Simulation summary

## YPt4CuGa2 [P4/mmm], on the lattice of YRh4CuGa2
r2SCAN results
mean NN distance: 2.633 angstrom
mean bond length between the Pt site and its 13 nearest neighbours: 2.809 angstrom

## BiScSeTe2 [R-3m]
HSE06 results
computed minimum direct band gap: 1.156 eV

## Al1 Au1 S2 [P4_2/m]
r2SCAN results
harmonic mean of the directional hole effective masses: 0.904 m₀

## Al1 Cl2 F4 Tl1 [C2/m]
TASK results
effective mass of electrons: 1.26 m₀

## Al3 As1 N1 P1 [P3m1]
TPSS results
formation energy per atom: -0.52 eV/atom

## CsAuF6 (cesium hexafluoroaurate(V)) [R-3m], -1% isotropic strain within the (0001) plane
r2SCAN results
computed minimum direct band gap: 2.901 eV

## Al1 B1 In2 N4 [I-4], -1% uniaxial strain parallel to [110]
HSE06 results
computed minimum direct band gap: 2.695 eV

## Li1 O6 Sc1 Sn2 [R3]
r2SCAN results
highest phonon frequency at q = 0 for the cell used in the calculation: 702.1 cm⁻¹

## Ac2 S1 Se1 Te1 [P3m1]
r2SCAN results
excess enthalpy over a mechanical mixture of P-3m1 Ac2S2Te and P-3m1 Ac2Se2Te: 13.25 meV/atom

## stannite Cu2ZnSiTe4 [I-42m], -1.2% isotropic strain within the (100) plane
PET-OMat-S+D3(BJ) (machine-learned potential) results
remark: without LO-TO splitting
ω_max(Γ): 359 cm⁻¹

## Ag1 Al1 Mn2 O4 [I-42m]
HSE06 results
remark: not the ground state
V/N: 13.0 A^3/atom

## tetragonal perovskite strontium hafnium oxide
DD-RSH-CAM results
computed bandgap energy: 6.99 eV
experiment: SrHfO3 (cubic perovskite, Pm-3m): band gap = 6.1 eV